{"formula": "TiCu", "case": "(001) film, about 12 Å thick, with Ni for the outermost Ti", "xc": "DFT-PBEsol", "work function φ [eV]": 4.28}